crystal & space group & system & theory & remark & result \\
\hline
Sc6In3PN2 & C2/m & - & optB86b-vdW & doubtful: it includes the strain energy of another functional's geometry & formation energy -1.17 eV per atom \\
La2Ni2AlSi & P4mm & - & DFT (PBEsol) & - & volume per atom 20.1 Å³ per atom \\
MgY3C & Pm-3m, No. 221 & +3% uniaxial deformation along [110], cell otherwise fixed & r2SCAN meta-GGA & - & mean nearest-neighbour distance 2.719 angstrom; shortest Y–X distance (X in the first shell) 2.497 angstrom; first-shell Y bond distance (max.) 2.534 angstrom \\
Y3GaSe2 & Immm & -2% biaxial strain in the (001) plane & PET-OMAD-S (machine-learned potential) & - & lowest optical phonon frequency at Γ (imaginary shown as negative) 87.65 cm^-1 \\